DFT results

compound	symmetry	theory	remark	magnetic moment [μB/atom]
CHf$_{3}$NSn$_{2}$	P2$_{1}$/m	DFT-r2SCAN	-	0.0
B$_{36}$TmV$_{17}$	P6/mmm	DFT-PBEsol	4f moments left out	0.0
BaHf$_{6}$N$_{8}$	P2/m	r2SCAN+rVV10	-	0.0
LiVF6	R3	r2SCAN+U+rVV10	-	0.0